Computed values

DFT (r2SCAN) predicts that the N_O–N_O pair in monoclinic HfO₂ [#14] (4-fold Hf-coordinated O site (mean distance 2.20 Å) and 4-fold Hf-coordinated O site (mean distance 2.20 Å), total magnetic moment 0 μB for q = 0 and 1 μB for q = -1, metastable configuration for q = 0) (remark: one charge is never the lowest (negative U); this method missed its lab check) has a (0/-) acceptor level above the valence band of 1.76 eV and a (0/-) acceptor level below the conduction band of 2.83 eV.